bare Ru(0001) slab, tetrakis(dimethylamido)hafnium adsorbed on a full inhibitor layer of thiophene (bound by thiophene → C4H4S*; 2.5 per nm²), less one molecule per cell,, 1.57 nm² cell by optB88-vdW//r2SCAN+rVV10 (remark: not checked against measurements) → molecular adsorption energy (negative if bound) -1.35 eV
amorphous SiO2 with 4.1×10¹⁴ OH/cm², tricarbonyl(2,3-dimethylbutadiene)ruthenium adsorbed on a full inhibitor layer of butylphosphonic acid (bound by BuPO3H2 + OH* → PC4H10O3* + H2O; 3.4 per nm²), 1.45 nm² cell by r2SCAN+rVV10 (remark: not checked against measurements; one patch of a glass that a learned potential made; the slab has a lower form) → molecular adsorption energy (negative if bound) -0.73 eV